Relaxed structures from a DFT study of interstitial F near the interface of amorphous HfO2 on amorphous In3GaZn2O8

They can include metastable forms and reference structures, such as a clean host or a free molecule. Learned potentials proposed many of the starting structures, and made any amorphous part.

A periodic cell (FGa10Hf40In30O160Zn20, net moment 1 μB), relaxed in HSE06:
261
Lattice="11 0 0 0 11 0 0 0 26.6804" pbc="T T T"
O 7.894 1.058 0.137
In 1.788 9.207 0.246
O 4.317 5.628 0.251
O 4.162 0.187 0.614
O 3.571 8.235 0.644
Ga 0.812 4.085 0.802
In 9.631 1.861 1.001
O 10.589 5.523 1.017
O 6.731 9.621 1.04
Zn 4.835 1.931 1.126
O 0.344 7.864 1.073
O 7.004 5.366 1.482
Zn 6.899 7.489 1.684
Zn 7.199 0.399 1.93
In 9.923 9.403 1.854
O 0.93 10.287 1.87
O 0.522 2.66 2.017
O 1.983 5.055 1.984
In 3.705 6.48 2.034
In 4.731 9.62 1.98
O 8.766 7.584 2.233
In 8.891 5.29 2.33
Ga 0.72 6.459 2.347
O 9.179 0.274 2.483
In 1.806 1.035 2.499
O 6.276 2.26 2.539
Zn 5.971 4.138 2.512
O 3.487 2.232 2.591
O 9.072 3.201 2.78
O 5.281 7.683 2.813
O 2.135 7.37 3.14
O 3.168 10.439 3.246
Zn 3.004 3.921 3.384
O 4.614 5.075 3.47
O 5.893 10.742 3.455
O 10.565 5.86 3.681
Zn 4.43 0.976 3.875
Zn 7.675 2.335 3.933
In 1.67 9.172 3.893
In 10.934 3.563 4.023
O 10.483 9.159 3.972
O 7.9 5.618 4.242
O 0.654 1.339 4.326
In 9.176 7.434 4.507
In 9.946 0.134 4.563
In 5.716 6.594 4.701
O 1.825 3.953 4.885
O 7.215 8.094 4.915
O 8.029 0.676 4.986
In 6.634 9.961 5.307
O 3.514 1.373 5.498
O 7.046 3.067 5.661
O 9.777 3.67 5.695
Ga 8.064 4.641 5.834
O 3.824 6.882 5.784
O 1.88 9.097 5.936
In 1.558 1.299 6.271
In 2.591 5.249 6.319
O 6.28 5.46 6.338
O 4.745 9.714 6.343
O 10.726 0.071 6.542
O 9.834 7.935 6.45
Ga 3.431 8.424 6.696
Ga 4.253 0.416 6.902
Zn 5.487 3.57 6.871
In 7.622 1.441 6.979
Zn 0.246 9.159 6.972
O 7.43 10.374 7.207
O 5.564 1.564 7.421
O 3.813 4.194 7.544
O 8.75 5.325 7.453
O 0.985 5.553 7.524
In 10.527 4.007 7.7
O 2.713 0.339 7.869
O 0.852 2.328 7.947
Ga 9.114 7.082 7.87
O 9.084 2.296 8.1
Zn 6.484 5.989 8.151
O 3.024 8.092 8.498
In 10.329 0.575 8.584
O 7.529 7.585 8.71
O 6.361 4.02 8.804
O 0.507 9.733 8.874
Zn 1.38 6.688 9.059
In 7.032 9.68 9.09
O 10.342 7.036 9.252
Zn 5.424 1.32 9.437
Zn 2.092 2.056 9.421
In 2.618 9.936 9.491
In 4.36 4.432 9.575
O 4.952 10.401 9.576
O 7.291 1.204 9.741
O 9.06 10.043 9.73
In 8.031 3.331 9.78
O 10.024 4.245 9.803
O 5.352 6.356 9.755
O 3.989 2.446 9.919
O 2.703 5.649 10.224
Ga 10.493 8.783 10.273
O 10.441 1.221 10.527
In 3.796 7.352 10.655
O 1.239 7.898 10.749
O 2.286 0.515 10.753
Ga 9.78 5.918 10.777
In 6.992 7.053 11.02
O 6.568 9.057 11.106
O 1.643 3.021 11.189
O 7.996 5.269 11.166
In 8.555 0.576 11.26
O 9.139 7.67 11.328
O 3.491 9.147 11.524
In 10.618 3.052 11.633
Ga 5.111 10.13 11.553
O 8.519 2.701 11.785
Zn 0.75 0.379 11.88
In 3.561 1.945 11.96
O 4.035 4.071 12.111
In 2.047 4.845 12.093
O 10.816 9.675 12.082
O 5.41 0.883 12.215
O 10.867 5.25 12.16
O 5.262 6.796 12.447
In 1.331 8.298 12.796
Zn 8.091 4.241 12.918
O 8.034 10.657 12.994
In 9.119 8.784 13.103
O 10.812 1.511 13.171
Ga 4.976 5.146 13.224
O 2.285 6.484 13.42
O 2.606 1.003 13.565
O 5.179 9.853 13.637
O 6.403 4.148 13.745
O 1.218 3.903 13.932
O 10.662 7.536 13.916
Zn 5.813 8.025 13.922
O 7.676 7.677 14.013
Hf 6.366 0.395 14.194
Zn 3.369 10.368 14.348
O 9.256 4.631 14.41
Hf 0.06 5.621 14.381
Zn 9.802 0.742 14.727
Hf 1.196 2.04 14.697
O 2.241 8.768 14.681
O 4.349 5.314 14.982
O 5.231 1.927 15.052
O 8.089 0.394 15.372
Hf 3.118 6.962 15.37
O 0.506 10.965 15.395
Zn 8.309 6.712 15.512
O 4.887 7.974 15.641
O 10.444 2.444 15.684
Hf 5.86 3.886 15.716
O 1.514 5.847 15.925
O 2.48 2.408 16.232
O 5.855 10.765 16.155
O 7.523 2.78 16.332
O 10.027 5.962 16.27
O 3.125 10.748 16.294
Hf 9.264 3.893 16.431
O 7.023 5.408 16.358
Hf 1.382 9.742 16.662
Hf 4.372 1.231 16.83
O 7.657 7.92 17.025
Hf 5.825 8.919 17.163
Hf 7.817 0.901 17.3
O 4.756 3.367 17.309
O 2.521 7.84 17.3
O 10.817 8.294 17.367
O 0.106 4.096 17.635
Hf 0.63 6.42 17.675
O 9.504 10.666 17.657
Hf 1.985 3.303 17.922
O 5.988 1.258 18.321
O 9.24 2.039 18.272
O 8.604 4.607 18.254
Hf 7.074 6.014 18.32
Hf 9.055 8.794 18.325
O 5.318 7.384 18.392
O 4.526 9.882 18.515
O 7.242 10.001 18.466
O 1.321 10.658 18.468
O 3.392 1.904 18.672
O 2.181 5.164 18.71
O 0.905 2.101 19.125
Hf 10.505 0.531 19.236
O 5.949 4.835 19.322
Hf 3.591 8.144 19.323
Hf 5.288 2.988 19.422
Hf 10.021 3.64 19.452
O 10.672 5.874 19.515
O 8.37 7.149 19.454
O 1.488 7.709 19.731
O 10.051 9.454 19.993
Hf 5.943 10.672 20.003
Hf 2.542 0.652 20.072
O 6.846 2.499 20.549
Hf 1.534 5.77 20.609
O 3.624 6.568 20.601
O 4.562 0.997 20.72
O 9.853 1.907 20.714
O 2.779 9.684 20.712
O 8.776 4.469 20.85
O 5.177 9.023 20.917
O 0.691 0.164 20.98
O 0.512 3.986 20.994
O 4.285 3.615 21.11
Hf 9.329 6.337 21.118
Hf 0.761 9.082 21.208
O 7.494 10.704 21.231
O 2.328 1.891 21.717
O 0.131 6.959 21.896
O 8.126 7.702 21.965
Hf 0.342 2.155 22.054
Hf 7.473 3.483 22.086
Hf 4.389 5.418 22.102
O 6.4 5.233 22.294
O 2.283 5.562 22.486
Hf 4.174 2.11 22.642
Hf 4.058 9.078 22.609
Hf 8.292 9.6 22.567
O 2.087 8.493 22.798
O 10.337 9.467 22.805
O 4.178 0.023 23.122
O 8.723 5.427 23.226
O 4.826 7.187 23.235
O 6.19 2.246 23.302
O 8.863 2.585 23.343
O 0.449 0.776 23.636
O 4.133 4.04 23.61
Hf 7.131 6.812 23.578
Hf 1.359 6.813 23.749
O 6.726 8.951 23.749
O 0.399 3.288 23.81
O 8.624 10.797 24.336
O 3.224 1.908 24.617
Hf 9.632 4.166 24.579
Hf 10.694 10.257 24.721
Hf 7.474 1.608 24.798
O 10.911 5.894 24.827
O 3.984 9.077 24.799
O 8.557 7.795 24.854
O 2.82 6.188 24.997
O 6.045 5.929 25.069
Hf 4.015 0.057 25.222
O 6.094 0.111 25.243
Hf 1.081 1.931 25.216
O 0.574 8.378 25.17
O 7.925 3.424 25.488
Hf 4.481 7.234 25.524
Hf 3.753 4.149 25.558
O 1.927 10.781 25.574
Hf 7.452 9.536 25.716
F 8.734 5.617 26.077
Hf 10.07 7.194 26.14
O 10.715 0.747 26.17
O 10.567 3.249 26.257
O 5.244 3.139 26.389
O 2.123 3.387 26.376
Zn 6.683 4.613 26.382
O 6.313 7.9 26.445
O 9.441 9.323 26.493

A periodic cell (FGa10Hf40In30O160Zn20, charge -1), relaxed in HSE06:
261
Lattice="11 0 0 0 11 0 0 0 26.6804" pbc="T T T"
O 7.928 1.17 0.131
O 4.324 5.666 0.301
In 1.795 9.217 0.257
O 4.164 0.192 0.63
O 3.581 8.266 0.679
Ga 0.848 4.109 0.764
In 9.67 1.895 1
O 10.58 5.527 0.989
Zn 4.834 1.929 1.136
O 0.335 7.877 1.065
O 6.799 9.714 1.128
O 7.009 5.372 1.443
Zn 6.883 7.545 1.543
In 9.891 9.416 1.85
Zn 7.23 0.447 1.908
O 0.919 10.288 1.887
O 0.55 2.679 1.992
O 1.978 5.077 1.976
In 4.796 9.654 1.996
In 3.702 6.524 2.063
O 8.742 7.593 2.228
In 8.878 5.316 2.313
Ga 0.706 6.471 2.328
O 9.213 0.316 2.481
In 1.812 1.041 2.487
O 6.295 2.277 2.526
Zn 5.951 4.154 2.453
O 3.491 2.242 2.607
O 9.091 3.231 2.792
O 5.319 7.694 2.805
O 2.111 7.37 3.161
O 3.166 10.45 3.246
Zn 3 3.943 3.364
O 4.62 5.084 3.465
O 5.866 10.78 3.539
O 10.552 5.876 3.666
Zn 4.4 0.983 3.906
Zn 7.674 2.346 3.922
In 1.658 9.19 3.876
In 10.933 3.591 4.009
O 10.466 9.172 3.973
O 7.894 5.632 4.242
O 0.658 1.366 4.324
In 9.954 0.157 4.547
In 9.165 7.452 4.493
In 5.744 6.598 4.677
O 1.824 3.981 4.871
O 8.044 0.694 4.991
O 7.22 8.1 4.973
In 6.629 9.974 5.323
O 3.498 1.392 5.532
O 7.049 3.077 5.659
O 9.786 3.692 5.697
Ga 8.067 4.651 5.829
O 3.833 6.892 5.778
O 1.881 9.113 5.928
In 1.546 1.308 6.274
In 2.596 5.264 6.304
O 6.277 5.464 6.335
O 9.844 7.93 6.448
O 4.744 9.722 6.386
O 10.726 0.079 6.541
Ga 3.428 8.43 6.688
Ga 4.245 0.426 6.923
Zn 5.487 3.58 6.859
In 7.624 1.454 6.967
Zn 0.245 9.165 6.959
O 7.441 10.389 7.217
O 5.566 1.573 7.426
O 3.81 4.2 7.535
O 8.742 5.33 7.46
O 0.993 5.555 7.524
In 10.527 4.016 7.698
O 2.704 0.354 7.893
Ga 9.114 7.088 7.866
O 0.845 2.334 7.953
O 9.08 2.3 8.103
Zn 6.487 5.993 8.143
O 3.015 8.09 8.495
In 10.322 0.576 8.582
O 7.531 7.59 8.714
O 6.36 4.024 8.807
O 0.5 9.733 8.872
Zn 1.384 6.695 9.052
In 7.029 9.684 9.091
O 10.341 7.036 9.252
Zn 5.428 1.326 9.439
Zn 2.096 2.043 9.416
In 2.611 9.93 9.493
In 4.356 4.433 9.562
O 4.955 10.407 9.582
O 5.351 6.358 9.749
O 9.057 10.044 9.737
O 7.292 1.21 9.757
In 8.03 3.331 9.781
O 10.023 4.245 9.804
O 3.989 2.448 9.921
O 2.704 5.648 10.225
Ga 10.49 8.782 10.271
O 10.442 1.219 10.527
In 3.798 7.347 10.66
O 1.238 7.9 10.747
O 2.287 0.509 10.76
Ga 9.78 5.915 10.775
In 6.992 7.051 11.013
O 6.565 9.053 11.107
O 1.643 3.016 11.186
O 7.995 5.267 11.169
In 8.558 0.576 11.268
O 9.138 7.667 11.329
O 3.492 9.144 11.522
In 10.62 3.049 11.637
Ga 5.11 10.13 11.555
O 8.522 2.702 11.789
Zn 0.749 0.374 11.883
In 3.559 1.943 11.961
O 4.032 4.065 12.12
In 2.046 4.838 12.093
O 10.812 9.67 12.082
O 5.407 0.882 12.22
O 10.867 5.247 12.159
O 5.261 6.79 12.447
In 1.327 8.291 12.796
Zn 8.089 4.239 12.923
O 8.032 10.649 12.997
In 9.116 8.777 13.105
O 10.807 1.502 13.172
Ga 4.973 5.141 13.231
O 2.279 6.475 13.419
O 2.603 0.997 13.564
O 5.178 9.846 13.634
O 6.401 4.144 13.75
O 1.212 3.892 13.93
O 10.658 7.53 13.916
Zn 5.811 8.019 13.925
O 7.675 7.67 14.017
Hf 6.363 0.39 14.201
Zn 3.368 10.363 14.349
O 9.26 4.617 14.41
Hf 0.061 5.614 14.386
Zn 9.803 0.727 14.735
Hf 1.193 2.03 14.703
O 2.245 8.761 14.669
O 4.346 5.31 14.986
O 5.231 1.919 15.055
O 8.086 0.393 15.374
Hf 3.113 6.96 15.376
O 0.506 10.948 15.389
Zn 8.309 6.707 15.52
O 4.886 7.966 15.642
O 10.444 2.43 15.685
Hf 5.858 3.882 15.726
O 1.511 5.837 15.924
O 2.476 2.4 16.232
O 5.851 10.752 16.151
O 7.521 2.777 16.334
O 10.027 5.953 16.268
O 3.123 10.74 16.29
Hf 9.268 3.883 16.438
O 7.019 5.405 16.36
Hf 1.383 9.729 16.671
Hf 4.371 1.219 16.837
O 7.659 7.912 17.029
Hf 5.822 8.909 17.17
Hf 7.819 0.898 17.305
O 4.744 3.355 17.305
O 2.509 7.835 17.284
O 10.813 8.286 17.368
O 0.113 4.089 17.631
Hf 0.633 6.411 17.686
O 9.5 10.662 17.656
Hf 1.994 3.297 17.927
O 5.992 1.248 18.319
O 9.242 2.042 18.262
O 8.612 4.609 18.251
Hf 7.083 6.013 18.326
Hf 9.056 8.787 18.335
O 5.323 7.376 18.397
O 4.528 9.875 18.508
O 7.242 9.994 18.468
O 1.318 10.657 18.459
O 3.395 1.887 18.669
O 2.179 5.16 18.71
O 0.909 2.096 19.12
Hf 10.507 0.528 19.234
O 5.956 4.816 19.296
Hf 5.295 2.975 19.429
Hf 3.607 8.139 19.365
Hf 10.029 3.643 19.458
O 10.669 5.866 19.519
O 8.37 7.15 19.47
O 1.499 7.701 19.733
O 10.063 9.449 19.982
Hf 5.942 10.65 20.013
Hf 2.54 0.643 20.077
O 6.852 2.487 20.555
Hf 1.528 5.766 20.62
O 3.63 6.541 20.606
O 4.563 0.978 20.716
O 9.854 1.901 20.7
O 2.767 9.684 20.706
O 8.777 4.461 20.849
O 5.149 8.994 20.894
O 0.683 0.158 20.978
O 0.516 3.972 20.996
O 4.288 3.603 21.095
Hf 9.303 6.33 21.157
Hf 0.754 9.074 21.22
O 7.475 10.642 21.257
O 2.326 1.871 21.72
O 0.119 6.96 21.893
O 8.045 7.641 22
Hf 0.332 2.136 22.062
Hf 7.477 3.473 22.101
Hf 4.395 5.399 22.121
O 6.403 5.221 22.267
O 2.275 5.573 22.488
Hf 4.178 2.086 22.644
Hf 4.08 9.058 22.639
Hf 8.257 9.537 22.616
O 2.099 8.49 22.794
O 10.319 9.459 22.797
O 4.219 0.001 23.129
O 8.708 5.406 23.228
O 4.846 7.182 23.232
O 6.198 2.245 23.311
O 8.903 2.569 23.317
O 0.457 0.76 23.644
O 4.059 3.989 23.566
Hf 7.085 6.768 23.663
O 0.429 3.275 23.8
Hf 1.389 6.817 23.775
O 6.668 8.939 23.756
O 8.604 10.784 24.346
O 3.236 1.861 24.603
Hf 9.662 4.157 24.557
Hf 10.649 10.263 24.723
Hf 7.496 1.596 24.813
O 10.913 5.901 24.816
O 8.603 7.834 24.768
O 3.956 9.062 24.808
O 5.834 5.655 24.943
O 2.831 6.193 25.006
Hf 4.022 0.044 25.236
Hf 1.124 1.924 25.215
O 0.571 8.402 25.17
O 6.104 0.115 25.288
O 7.954 3.445 25.433
Hf 3.837 4.213 25.536
Hf 4.535 7.241 25.576
O 1.952 10.806 25.617
Hf 7.383 9.499 25.767
F 8.691 5.671 26.03
Hf 10.063 7.215 26.114
O 10.729 0.748 26.167
O 10.6 3.259 26.239
O 2.169 3.436 26.328
O 6.333 7.84 26.282
O 5.254 3.133 26.413
Zn 6.703 4.6 26.351
O 9.408 9.312 26.499

A periodic cell (Ga10Hf40In30O160Zn20), relaxed in r2SCAN:
260
Lattice="11 0 0 0 11 0 0 0 26.6804" pbc="T T T"
O 7.919 0.995 0.051
O 4.364 5.688 0.323
In 1.792 9.184 0.252
O 4.168 0.183 0.575
Ga 0.847 4.097 0.734
O 3.582 8.278 0.685
O 10.47 5.476 0.914
In 9.63 1.881 0.959
Zn 4.837 1.924 1.078
O 0.355 7.821 1.151
O 6.836 9.796 1.288
O 7.026 5.409 1.406
Zn 6.881 7.545 1.564
In 9.861 9.386 1.808
O 0.885 10.27 1.841
O 1.937 5.092 1.939
O 0.526 2.687 1.968
In 4.78 9.667 2.016
Zn 7.213 0.512 2.08
In 3.696 6.543 2.067
O 8.732 7.591 2.243
Zn 5.904 4.171 2.342
O 9.213 0.299 2.443
In 1.786 1.04 2.437
In 8.851 5.3 2.359
Ga 0.727 6.462 2.411
O 3.486 2.25 2.549
O 6.306 2.303 2.469
O 9.057 3.2 2.759
O 5.315 7.711 2.823
O 3.133 10.473 3.224
O 2.134 7.343 3.25
Zn 2.999 3.932 3.353
O 4.613 5.069 3.433
O 5.814 10.832 3.572
O 10.533 5.838 3.664
Zn 4.352 1.023 3.906
Zn 7.634 2.418 3.937
In 1.638 9.199 3.885
In 10.919 3.543 4.003
O 10.454 9.165 3.951
O 0.645 1.357 4.29
O 7.865 5.642 4.251
In 9.925 0.152 4.538
In 9.144 7.472 4.508
In 5.725 6.604 4.684
O 1.816 3.974 4.846
O 8.014 0.73 4.954
O 7.201 8.117 4.981
In 6.605 9.995 5.338
O 3.479 1.437 5.527
O 7.004 3.098 5.66
O 9.745 3.678 5.68
Ga 8.037 4.667 5.849
O 3.824 6.906 5.768
O 1.87 9.15 5.94
In 1.52 1.323 6.266
In 2.583 5.271 6.293
O 6.254 5.478 6.353
O 4.726 9.739 6.394
O 10.699 0.09 6.527
O 9.834 7.955 6.45
Ga 3.415 8.438 6.69
Ga 4.219 0.449 6.918
Zn 5.45 3.585 6.867
In 7.612 1.472 6.966
Zn 0.235 9.177 6.972
O 7.471 10.397 7.209
O 5.55 1.579 7.428
O 3.775 4.191 7.542
O 8.733 5.348 7.462
O 0.961 5.59 7.49
In 10.511 4.036 7.695
O 2.678 0.377 7.887
Ga 9.091 7.114 7.869
O 0.823 2.351 7.953
O 9.062 2.338 8.106
Zn 6.446 6.024 8.154
O 2.999 8.087 8.49
In 10.3 0.593 8.577
O 7.508 7.61 8.719
O 6.337 4.036 8.791
O 0.492 9.751 8.862
Zn 1.365 6.71 9.028
In 7.01 9.716 9.094
O 10.332 7.056 9.244
Zn 5.409 1.326 9.444
Zn 2.078 2.057 9.406
In 2.598 9.941 9.491
In 4.342 4.44 9.583
O 4.909 10.405 9.592
O 7.273 1.179 9.726
O 9.052 10.049 9.734
In 8.007 3.353 9.783
O 10.022 4.266 9.81
O 5.337 6.378 9.761
O 3.971 2.44 9.907
O 2.669 5.656 10.197
Ga 10.482 8.797 10.266
O 10.431 1.241 10.523
In 3.763 7.367 10.658
O 1.246 7.919 10.727
O 2.272 0.525 10.757
Ga 9.772 5.935 10.773
In 6.984 7.08 11.032
O 6.568 9.095 11.126
O 1.638 3.024 11.187
O 7.979 5.275 11.164
In 8.545 0.578 11.268
O 9.134 7.681 11.335
In 10.603 3.071 11.639
O 3.459 9.16 11.571
Ga 5.089 10.139 11.573
O 8.489 2.706 11.789
Zn 0.739 0.391 11.871
In 3.548 1.954 11.959
O 4.047 4.094 12.076
In 2.038 4.861 12.08
O 10.806 9.693 12.069
O 5.41 0.901 12.224
O 10.859 5.276 12.163
O 5.247 6.824 12.454
In 1.359 8.343 12.783
Zn 8.086 4.26 12.914
O 8.035 10.669 13.021
In 9.124 8.795 13.122
O 10.789 1.507 13.164
Ga 4.979 5.16 13.213
O 2.274 6.496 13.416
O 2.594 0.996 13.57
O 5.173 9.853 13.637
O 6.403 4.163 13.75
O 1.208 3.903 13.926
O 10.682 7.569 13.924
Zn 5.812 8.031 13.941
O 7.67 7.652 14
Hf 6.357 0.405 14.198
Zn 3.37 10.373 14.347
O 9.265 4.633 14.391
Hf 0.07 5.651 14.376
Zn 9.785 0.713 14.704
Hf 1.178 2.044 14.689
O 2.25 8.776 14.692
O 4.333 5.314 14.969
O 5.223 1.941 15.051
O 8.081 0.403 15.388
Hf 3.123 6.968 15.369
O 0.483 10.938 15.374
Zn 8.309 6.722 15.52
O 10.427 2.413 15.681
Hf 5.843 3.907 15.721
O 4.894 7.977 15.658
O 1.526 5.843 15.923
O 5.835 10.748 16.135
O 2.475 2.402 16.21
O 7.515 2.806 16.33
O 10.033 5.982 16.251
O 3.109 10.745 16.294
Hf 9.276 3.896 16.393
O 6.986 5.446 16.354
Hf 1.368 9.736 16.652
Hf 4.356 1.224 16.812
O 7.669 7.948 17.021
Hf 5.83 8.931 17.175
Hf 7.818 0.925 17.305
O 4.704 3.406 17.311
O 2.521 7.832 17.301
O 10.818 8.298 17.38
O 0.135 4.101 17.594
Hf 0.649 6.429 17.679
O 9.511 10.671 17.657
Hf 2.013 3.315 17.904
O 8.634 4.634 18.198
O 5.964 1.267 18.268
O 9.242 2.055 18.264
Hf 7.087 6.01 18.326
Hf 9.054 8.797 18.335
O 5.326 7.368 18.392
O 4.525 9.888 18.515
O 7.254 10.03 18.503
O 1.311 10.662 18.464
O 3.379 1.886 18.653
O 2.209 5.164 18.725
O 0.898 2.125 19.122
Hf 10.504 0.541 19.228
O 6.007 4.795 19.345
Hf 3.616 8.138 19.321
Hf 5.265 2.973 19.398
Hf 10.049 3.659 19.413
O 10.686 5.864 19.496
O 8.357 7.163 19.472
O 1.497 7.698 19.725
O 10.027 9.456 20.024
Hf 5.968 10.701 20.038
Hf 2.538 0.638 20.058
O 6.839 2.346 20.475
Hf 1.555 5.763 20.623
O 3.661 6.59 20.644
O 4.542 1.006 20.697
O 9.824 1.918 20.71
O 8.723 4.462 20.734
O 2.765 9.67 20.709
O 5.17 9.033 20.884
O 0.678 0.158 20.984
O 0.494 3.999 21.01
O 4.32 3.633 21.101
Hf 9.329 6.313 21.122
Hf 0.756 9.054 21.196
O 7.405 10.645 21.397
O 2.329 1.896 21.691
O 0.144 6.954 21.885
Hf 0.342 2.14 22.032
Hf 7.52 3.374 21.969
Hf 4.458 5.432 22.147
O 8.109 7.614 22.068
O 6.469 5.108 22.344
O 2.322 5.57 22.494
Hf 4.175 2.105 22.622
Hf 4.019 9.048 22.561
Hf 8.341 9.529 22.653
O 2.062 8.501 22.808
O 10.349 9.405 22.854
O 8.891 5.367 23.069
O 4.209 10.986 23.072
O 4.983 7.256 23.191
O 6.212 2.248 23.265
O 8.891 2.574 23.31
O 0.443 0.775 23.633
O 4.081 4.002 23.578
Hf 7.255 6.558 23.735
O 0.45 3.279 23.775
Hf 1.426 6.803 23.78
O 7.311 8.636 24.171
O 8.656 10.858 24.348
Hf 9.708 4.177 24.509
O 3.21 1.839 24.563
O 4 9.06 24.746
Hf 10.722 10.263 24.743
Hf 7.519 1.652 24.753
O 0.016 5.818 24.867
O 5.801 5.663 24.953
O 2.891 6.239 25
Hf 3.991 0.03 25.18
O 6.075 0.144 25.17
Hf 1.135 1.936 25.196
O 0.567 8.336 25.213
O 8.478 6.283 25.45
O 8.057 3.477 25.512
Hf 3.885 4.259 25.55
O 1.915 10.734 25.526
Hf 4.611 7.292 25.576
Hf 7.354 9.754 25.969
O 10.759 0.712 26.209
O 10.63 3.226 26.2
Hf 10.149 7.051 26.215
O 2.203 3.449 26.311
Zn 6.799 4.685 26.317
O 5.322 3.151 26.385
O 6.29 8.012 26.409
O 9.347 9.104 26.356
